DFT results

Compound & Space group & Case & Theory & Remark & Result \\
\hline
(10-10)-cut slab of B4 (wurtzite, P63mc) AlN with 6 cationic layers and vacuum on both sides & - & 3×2 cell, bare, 1 La_Al per 92 Å² cell, dopants in the second cation layer & r2SCAN+rVV10 & this method missed its lab check & ΔE_seg referenced to the film's central layers (negative if exothermic) -0.849 eV per La \\
4H-SiC & P63mc & magnesium replacing silicon adjacent to aluminum replacing silicon, 4H polytype, charge 0, spin 3/2, on the hexagonal site of Si and the quasi-cubic site of Si, about Cs symmetry, nucleus: Mg with 4 C at 2.10 to 2.13 Å, part of the defect, 2.1 Å from the atom with the most spin & HSE06 hybrid DFT & the isotropic part lacks core polarization & ²⁵Mg A-tensor eigenvalue closest to zero 9.11 MHz; magnesium-25 hyperfine interaction along the principal axis of second-strongest coupling 10.1 MHz; principal value of A(²⁵Mg) with the greatest magnitude 10.4 MHz \\